Task: estimate the r²SCAN result for MnPtBr6 [R-3].
Answer: electron effective mass 1.32 m₀

Task: estimate the GAM result for CsSrCO3F [P-6m2] (-0.75% biaxial strain in the (11-20) plane).
Answer: average electronic part of the relative permittivity 2.514 and directionally averaged long-wavelength refractive index 1.585